Calculated properties

| Compound | Space group | Case | observed | Theory | Result |
|---|---|---|---|---|---|
| ordered AlSe0.75S0.25 | P3m1 | ε_[11-20] = +0.5%, uniaxial | - | PBE+D3(BJ) | lowest zone-center optical phonon frequency (negative if imaginary) 21.58 cm-1; average high-frequency dielectric constant 6.539 |
| Zn5Mg2O7 | R3m | +1% (10-10) biaxial strain | - | rigid-ion Morse (force field) | volume 11.9 Å3/atom |
| LaFeO3 | Pm-3m | at 3 GPa | LaFeO3 (orthorhombic perovskite, Pnma) at ambient pressure: saturation moment per atom 0.0088 μB (single crystal, in a saturating field, weak ferromagnetic moment of canted antiferromagnet, bulk) | PBEsol | net spin moment 0.55 μ_B/atom |
| Al2GaPAs2 | P3m1 | - | - | PBE | volume 22.8 Å3/atom |
| ordered Mg0.6Cd0.4O | Immm | under biaxial strain of +3% in the (001) plane, other dimensions fixed | - | LDA | me* 0.22 m_0 |
| Sn4Cu3Au | P-6m2 | - | - | PET-OMAD-S (machine-learned potential) | bulk modulus 85 GPa |
| CoTi | P-3m1 | on the lattice of CoAl | - | r²SCAN | net spin moment 0.79 μ_B/atom |
| Ru3LaSi2 | P6/mmm | -0.8% (0001) biaxial strain | - | PBEsol | relative change in the (0001) interplanar spacing 0.846 % |